Formula, Space group, Case, Method, Remark, Result, lab value
(110)-oriented ZrAuIn surface, F-43m, 11.3 Å thick film, PET-MAD-S 1.6 (machine-learned potential), -, surface energy per unit area 1.6 J/m^2, -
Mg5RhAg, P4/mmm, -, BEEF-vdW, -, DOS within ~0.4 eV of E_F 0.418 states/eV per atom, -
PdCrO4, Cmmm, -, PBEsol, -, V/N 10 A^3/atom, -
(101)-oriented ZnSe surface, P42/mnm, 10.4 Å thick film, LDA, -, conduction band minimum below the vacuum level 3.8 eV, "ZnSe (cubic, F-43m): electron affinity = 4.09 eV"
Sc2LiAlGa, Pmc21, -, r2SCAN, -, Al–neighbour distance averaged over the 9 closest atoms 2.844 Å, -
CrIrAl2, Fm-3m, "(110) surface, 4.2 Å film", PBEsol, -, DOS within ~0.2 eV of E_F 0.613 states/eV per atom; spin polarization near E_F 11.74 %; maximum spin magnetic moment on a single atom 3.428 μB, -
(100)-oriented ZrPt7Ge2 surface, I4/mmm, 8.0 Å thick film, r2SCAN, -, DOS within ~0.2 eV of E_F 0.425 states/eV per atom, -
ordered AlP0.2As0.4Sb0.4, R3m, -, revM06, -, computed largest eigenvalue gap in the neighborhood of the Fermi level 2.548 eV; computed electronic gap between occupied and empty levels 2.548 eV, -
ordered Cd0.5Zn0.5Se0.875Te0.125, P3m1, "point defect In(Cd) (site 3 of 4), 1 of 12 replaced", r2SCAN, -, energy of substitution 1.0 eV, -
Ta2Nb3VC3, P3m1, "point defect Cr(V), 1 of 4 replaced", SevenNet-l3i5 (machine-learned potential), -, energy of substitution 0.6 eV, -
Ba2OTe, P4/nmm, "point defect Br(O), 1 of 8 replaced", PBEsol, doubtful, total magnetic moment per cell 0.181 μB; maximum spin magnetic moment on a single atom 0.003 μB, -
ordered CdSiP1.5As0.5, C2, -, PBEsol, -, m_e* 0.33 m0, -
Ti4InSnC2, P-6m2, "point defect Mg(In), 1 of 4 replaced", PET-OMAD-S (machine-learned potential), -, energy of substitution 0.8 eV, -
Ruddlesden-Popper Sr2TiO4, I4/mmm, "Cd substituting for Sr, 1 in 10", SevenNet-0 (machine-learned potential), -, energy of substitution 4.4 eV, -
(100)-oriented ordered Ga0.6Al0.4P surface, Imm2, 5.8 Å thick film, HSE06, -, average nearest-neighbor distance 2.338 Å; film thickness (nucleus to nucleus) 4.257 Å; shortest interatomic distance 2.317 Å, -
Ca2Ti2SO5, Fmm2, -, PBEsol, -, formation energy -2.9 eV per atom, -
(100)-oriented HfNbAg surface, P4/nmm, 6.8 Å thick film, HSEsol, -, computed bandgap 0.0 eV, -
KLiSe, P4/nmm, -, SCAN0, -, computed bandgap 4.7 eV, -
RhPO5, C2/c, "neutral point defect P(i), supercell of 28 atoms", PBEsol+DMFT, -, largest persistent d-electron local moment in the paramagnet 0.771 μB; largest instantaneous d-shell moment m_inst 1.443 μB, -
(010)-oriented ordered In0.2Al0.8P0.4As0.6 surface, Cm, 8.0 Å thick film, PBEsol, -, computed bandgap 1.2 eV, -
Ta2Nb3VN6, P-6m2, -, LDA, -, DOS within ~0.4 eV of E_F 0.281 states/eV per atom, -
(10-10)-oriented NbCoP surface, P-62m, 15.6 Å thick film, r2SCAN, -, computed bandgap 0.0 eV, -
ordered GaSe0.5S0.5, Pm, "ultrathin sheet, 1 layer thick", r²SCAN+rVV10, -, conduction band minimum below the vacuum level 3.6 eV, -
(110)-oriented RhCo surface, I41/amd, 9.0 Å thick film, EV93, -, vacuum work function 3.9 eV, -
α-Sn, -, "point defect Na(Sn), 1 of 32 replaced", HSE12s, -, DOS within ~0.4 eV of E_F 0.201 states/eV per atom, -
HgRhF6, R-3, "neutral point defect Rh(i), supercell of 32 atoms", PBEsol+DMFT, doubtful: the result may have an error that comes from the set-up or the analysis, largest persistent d-electron local moment in the paramagnet 0.027 μB; largest instantaneous d-shell moment m_inst 0.859 μB, -
Ti4NbNi3Ge4, Pm, "point defect Pd(Ni) (3-fold site), 1 of 6 replaced", HSE06, -, DOS within ~0.4 eV of E_F 0.448 states/eV per atom, -
Cu3Au-type Ni3In, -, "point defect Zr(Ni), 1 of 24 replaced", r2SCAN, -, DOS within ~0.4 eV of E_F 0.830 states/eV per atom; spin polarization near E_F -28.98 %; total magnetic moment per cell 3.522 μB; maximum spin magnetic moment on a single atom 0.480 μB, -
K2HgTe2, Ibam, "Sb substituting for Te, 1 in 12", HSE06, -, computed largest eigenvalue gap in the neighborhood of the Fermi level 0.901 eV; computed electronic gap between occupied and empty levels 0.901 eV; total magnetic moment per cell 1 μB; maximum spin magnetic moment on a single atom 0.414 μB, -
La5AlSe8, I-4, -, PBEsol, -, computed largest eigenvalue gap in the neighborhood of the Fermi level 0.352 eV; computed electronic gap between occupied and empty levels 0.315 eV, -
(110)-oriented Ti2Pd3 surface, Cmcm, 17.8 Å thick film, PBEsol, -, computed bandgap 0.0 eV, -
PtTe2, C2/m, "ultrathin sheet, N = 3 layers", LDA, -, cleavage energy E_cl 0.4 J/m^2, -